Computed values

HF2⁻ attack on Si(SiH3)3–Cl (molecular model of silicon after a halogen etch) in water with rupture of the Si–Cl bond (no added explicit water, 1 mol L⁻¹ etchant, associative reaction path) was studied in r²SCAN-D4/SMD//B3LYP-D4 (remark: this method missed its lab check; no saddle was found, so a constrained structure stands in for it; in ωB97M-V/SMD it lies below a neighboring minimum, so is no barrier from that side; with so few waters the separated reactants lie too high, so the etchant seems too reactive), where its G(TS1) − G(separated reactants) for Si–F bond formation with H transfer at 25 °C equals 21.5 kJ/mol. Within ωB97M-V/C-PCM//B3LYP-D4, the reaction of GeF3-NH2 (a model cluster for the oxidized germanium nitride surface) with H2O2 in water that breaks the Ge–N bond without O–O cleavage (microsolvated by 3 extra waters, 1 mol/L etchant, associative route) (remark: this method missed its lab check; no saddle was found, so a constrained structure stands in for it) is found to have a G_rel of the 1st TS (forming Ge–O bond, 25 °C, zero at separated reactants) of 32.9 kJ/mol. Within PBE0-D3(BJ)/SMD//B3LYP-D4, Si-H bond oxidation by H2O2 together with NH3 in water, with the Si(SiH3)2F-H cluster representing silicon (3 additional explicit water molecules, 1 M preassociated etchant, stepwise oxidation) (remark: this method missed its lab check; no saddle was found, so a constrained structure stands in for it) is found to have a G(TS1) − G(separated reactants) for Si–O bond formation with H transfer at 25 °C of 36.7 kJ/mol. Within ωB97M-V/C-PCM//B3LYP-D4, the aqueous oxidation of the Si-C bond of Si(OH)F2-CH2SiH3 (a cluster model of SiC or SiCO) by H2O2 (3 further explicit waters, etchant at 1 mol/L, multistep oxidation) (remark: this method missed its lab check; in ωB97M-V/SMD it lies below a neighboring minimum, so is no barrier from that side) is found to have a G(TS1) − G(separated reactants) for Si–O bond formation with H transfer at 25 °C of 58.3 kJ/mol. HF2⁻ attack on Si(SiH3)3–Br (molecular model of silicon after a halogen etch) in water with rupture of the Si–Br bond (no added explicit water, 1 mol L⁻¹ etchant, associative reaction path) was studied in PBE0-D3(BJ)/SMD//B3LYP-D4 (remark: this method missed its lab check; no saddle was found, so a constrained structure stands in for it; with so few waters the separated reactants lie too high, so the etchant seems too reactive), where its G(TS1) − G(separated reactants) for Si–F bond formation with H transfer at 25 °C equals 31.1 kJ/mol and its Gibbs free energy of TS2 (Si–Br bond cleavage) relative to the separated reactants at 25 °C equals -17.2 kJ/mol. H3PO4-mediated Si–Ge bond hydrolysis in SiH(OH)2–GeH3 (SiGe cluster model) in water (microsolvated by 3 extra waters, 1 mol/L etchant, associative route) was studied in PBE0-D3(BJ)/SMD//B3LYP-D4 (remark: this method missed its lab check; in ωB97M-V/SMD it lies below a neighboring minimum, so is no barrier from that side), where its G(TS1) − G(separated reactants) for Si–O bond formation with H transfer at 25 °C equals 70.3 kJ/mol and its ΔG‡ for H transfer via TS3 measured from the separated reactants at 25 °C equals 51.1 kJ/mol. aqueous HO2⁻ oxidizing the Si-Si bond of the SiGe model cluster SiF3-Si(GeH3)3 (3 more waters included explicitly, 1 mol dm⁻³ etchant, oxidation proceeds stepwise) was studied in ωB97M-V/C-PCM//B3LYP-D4 (remark: this method missed its lab check; no saddle was found, so a constrained structure stands in for it), where its G_rel of the 1st TS (forming Si–O bond, 25 °C, zero at separated reactants) equals 29.6 kJ/mol. aqueous-phase scission of the silicon–oxygen bond in SiH2(GeH3)-OH (a molecular model for SiGe) by the F⁻ ion (microsolvated by 3 extra waters, 1 mol/L etchant, associative route) was studied in r²SCAN-D4/SMD//B3LYP-D4 (remark: this method missed its lab check; no saddle was found, so a constrained structure stands in for it), where its G_rel of the 1st TS (forming Si–F bond, 25 °C, zero at separated reactants) equals 45.5 kJ/mol and its Gibbs free energy ΔG at 25 °C of the second transition state, in which the Si–O bond breaks and H is transferred, referenced to infinitely separated reactants equals 78.5 kJ/mol. Within LC-ωPBE-D3(BJ)/SMD//B3LYP-D4, the aqueous oxidation of the Si-H bond of Si(GeH3)(SiH3)2-H (a cluster model of SiGe) by H2O2 (3 further explicit waters, etchant at 1 mol/L, multistep oxidation) (remark: this method missed its lab check; in ωB97M-V/SMD it lies below a neighboring minimum, so is no barrier from that side) is found to have a relative Gibbs free energy of TS1 (Si-O bond forming and 2 H transfers, 25 °C, separated reactants set to zero) of 109.9 kJ/mol. the aqueous cleavage of the Ga-O bond of [Ga(OH)3-OSi(OH)3]⁻ (a cluster model of a silicate of Ga) by H2O2 (keeping its O-O bond) (3 additional explicit waters, etchant concentration 1 mol/L, via initial coordination of the entering group to the metal) was studied in ωB97M-V/C-PCM//B3LYP-D4 (remark: this method missed its lab check; includes the metal's uptake of water; the metal may hold too few waters; forms with a further bridge, which can be much lower, were left out), where its G(TS1) − G(separated reactants) for Ga–O bond formation with H transfer at 25 °C equals 36.5 kJ/mol. Within ωB97M-V/SMD//B3LYP-D4, H3O⁺-assisted cleavage of the Si–N bond by HF in water for the Si(NH2)3-N(CH3)SiH3 cluster model of SiCN (explicit solvation by 3 extra waters, 1 molar etchant in preassociated form, associative channel) (remark: this method missed its lab check; no saddle was found, so a constrained structure stands in for it) is found to have a G_rel of the 1st TS (forming Si–O bond, 25 °C, zero at separated reactants) of -31.3 kJ/mol. Within ωB97M-V/SMD//B3LYP-D4, the aqueous cleavage of the Ge-Si bond of Ge(SiH3)2(OH)-SiH3 (a cluster model of SiGe) by F⁻ with NH4⁺ (3 further explicit waters, etchant at 1 mol/L, its parts already together, direct path with no adduct) (remark: this method missed its lab check; no saddle was found, so a constrained structure stands in for it) is found to have a free energy of activation for step 1 (Ge-Si bond rupture with Ge-F bond formation) relative to the separate reactants at 25 °C of 144.9 kJ/mol. Within ωB97M-V/C-PCM//B3LYP-D4, the silicon nitride wet-etch step in which aqueous F⁻ with NH4⁺ breaks the Si-N bond of the model cluster Si(NH2)F2-N(SiH3)2 (explicit solvation by 3 extra waters, 1 molar etchant in preassociated form, associative channel) (remark: this method missed its lab check; the vibrations don't confirm a saddle) is found to have a G_rel of the 1st TS (forming Si–F bond, 25 °C, zero at separated reactants) of 42.1 kJ/mol. Within ωB97M-V/SMD//B3LYP-D4, the aqueous cleavage of the Si-O bond of SiF3-OSiH3 (a cluster model of SiO2) by HF2⁻ (2 further explicit waters, etchant at 1 mol/L, associative path) (remark: this method missed its lab check; no saddle was found, so a constrained structure stands in for it) is found to have a G_rel of the 1st TS (forming Si–F bond, 25 °C, zero at separated reactants) of 26.2 kJ/mol. Within PBE0-D3(BJ)/SMD//B3LYP-D4, the aqueous cleavage of the Si-Ge bond of SiF3-Ge(SiH3)3 (a cluster model of SiGe) by OH⁻ (3 further explicit waters, etchant at 1 mol/L, associative path) (remark: this method missed its lab check; no saddle was found, so a constrained structure stands in for it) is found to have a G(TS1) − G(separated reactants) for Si–O bond formation with H transfer at 25 °C of 38.2 kJ/mol. Within PBE0-D3(BJ)/SMD//B3LYP-D4, the aqueous cleavage of the Si-Si bond of Si(OH)-Si across the dimer of a nine-atom cage cut from Si(100) and capped with H (a cluster model of silicon) by F⁻ (microsolvated by 3 extra waters, 1 mol/L etchant, associative route) (remark: this method missed its lab check) is found to have a G_rel of the 1st TS (forming Si–F bond, 25 °C, zero at separated reactants) of 46.2 kJ/mol.